According to r2SCAN+rVV10, PuAsTe [P4/nmm] has a maximum magnetic moment on an individual atom of 4.81 μB, a spontaneous magnetization of 0.00 T, a modulus of the electron spin polarization P(E_F) of 0.0 % and a magnetic energy difference ΔE = E_other − E_FM (lowest-energy other order) of -14 meV per magnetic atom.